Calculated properties

LAK with a full core hole on r²SCAN geometries run on a-InGaZnO4 (low density, 4.75 g/cc), O atom (neighbours Zn at 1.96 Å (which has 4 O), In at 2.17 Å (5 O), In at 2.18 Å (6 O), In at 2.27 Å (5 O)), defect-free, quenched sample 8, 1 eV broadening, energy scale calibrated to ZnO's measured peak (remark: not checked against measurements; a learned potential made the glass) finished: σ_peak (O K-edge absorption, 1st of 3 peaks) = 0.93 Mb, absolute height of the 2nd of 3 peaks in the oxygen K-edge absorption spectrum = 0.78 Mb, σ_peak (O K-edge XAS, peak 3 of 3) = 0.76 Mb